Task: estimate the DFT-r2SCAN result for BaIn2Se6Zr in P-1.
Answer: density ρ 4.77 g cm⁻³, ΔE vs. competing phases 59 meV atom⁻¹, atomization energy per atom 4.07 eV per atom and electronic DOS g(EF) 0.17 per eV per atom

Task: estimate the DFT-r2SCAN result for O6Rh2W in P4_2/mnm.
Answer: density ρ 8.31 g cm⁻³, ΔE vs. competing phases -5 meV atom⁻¹ and atomization energy per atom 5.50 eV per atom

Q: What does r2SCAN+rVV10 give for CY in C2/m?
A: The density ρ is 5.01 g cm⁻³, the ΔE vs. competing phases is 33 meV atom⁻¹, the atomization energy per atom is 6.47 eV per atom and the electronic DOS g(EF) is 0.31 per eV per atom.

Task: estimate the DFT-r2SCAN result for CoFe3Ge4Y2 in P-4m2.
Answer: density ρ 6.96 g cm⁻³, ΔE vs. competing phases 22 meV atom⁻¹, atomization energy per atom 4.72 eV per atom and electronic DOS g(EF) 0.34 per eV per atom

Task: estimate the r2SCAN+rVV10 result for ZnMn2SiS5 in Cmm2.
Answer: density ρ 3.24 g cm⁻³, ΔE vs. competing phases 38 meV atom⁻¹ and atomization energy per atom 4.14 eV per atom

Task: estimate the DFT-r2SCAN result for Li2S in P-3m1.
Answer: density ρ 1.79 g cm⁻³, ΔE vs. competing phases 136 meV atom⁻¹ and atomization energy per atom 3.41 eV per atom
Measurements on Li2S (Fm-3m) find a density of 1.66 g/cm³ (given as specific gravity). Measurements on Li2S (antifluorite, Fm-3m) find a cohesive energy of 250.8 kcal/mol.

Q: What does r2SCAN+rVV10 give for MgAl2(CN2)4 in R-3m?
A: The density ρ is 2.32 g cm⁻³, the ΔE vs. competing phases is 155 meV atom⁻¹ and the atomization energy per atom is 5.75 eV per atom.

Q: What does DFT-r2SCAN give for O4ScY in Imma?
A: The density ρ is 4.63 g cm⁻³, the ΔE vs. competing phases is 134 meV atom⁻¹ and the atomization energy per atom is 6.35 eV per atom.

Task: estimate the DFT-r2SCAN result for BClK4N2 in C2/m.
Answer: density ρ 2.29 g cm⁻³, ΔE vs. competing phases 100 meV atom⁻¹ and atomization energy per atom 3.44 eV per atom

Task: estimate the DFT-PBEsol result for C3LuSc3 in R3c.
Answer: density ρ 6.06 g cm⁻³

Task: estimate the r2SCAN+rVV10 result for GePbTe2 in Fd-3m.
Answer: density ρ 7.39 g cm⁻³, ΔE vs. competing phases 47 meV atom⁻¹ and atomization energy per atom 3.27 eV per atom

Q: What does DFT-r2SCAN give for Cs2MnH9 in P63/mmc?
A: The density ρ is 3.47 g cm⁻³, the ΔE vs. competing phases is 2 meV atom⁻¹ and the atomization energy per atom is 2.30 eV per atom.